Calculations on a neutral S antisite on the W site (site 1 of 2) in MoW2NbS8 [Pmm2, #25] (24 atoms/cell) with r2SCAN+D3(BJ) yield a mean density of states in a window of roughly ±0.4 eV centred on E_F of 0.147 states/eV per atom.
With DFT-LDA, we obtain for a neutral Hg vacancy (11-fold site) in Hg [P6/mmm] (27-atom cell, from the pure elements) (remark: doubtful: it includes the strain energy of another functional's geometry) a defect formation energy of 0.44 eV.
Calculations on the (010) surface plane of zirconium germanate (ZrGeO4) [Cmmm, #65] (16.7-Å-thick slab) with DFT (PBEsol) yield a calculated smallest valence-to-conduction band gap at the same k-point of 0.995 eV.
Calculations on the (11-20) RuRe surface [R-3m, #166] (8.1-Å-thick slab) with DFT (PBEsol) yield a surface energy of 3.29 J/m².
Calculations on P substituting for C (next to 3 Ti and 3 Zr) in ZrTi2C3 [P-3m1] (1 in 12) with r2SCAN meta-GGA yield a mean density of states in a window of roughly ±0.4 eV centred on E_F of 0.177 states/eV per atom.
Calculations on a neutral S vacancy defect in YLiS2 [R-3m, #166] (28 atoms/cell) with HSE06 hybrid DFT yield a calculated largest eigenvalue gap in the neighborhood of the Fermi level of 2.341 eV and a calculated E_LUMO − E_HOMO of 0.534 eV.
With r2SCAN meta-GGA, we obtain for the (110) Heusler-type trimanganese silicide surface (8.0-Å-thick slab) a magnetization M of 1.94 μ_B/atom.
Calculations on AlGa3P2As2 [P3m1, #156] with HSE06 hybrid DFT yield a calculated largest eigenvalue gap in the neighborhood of the Fermi level of 1.887 eV and a calculated E_LUMO − E_HOMO of 1.887 eV.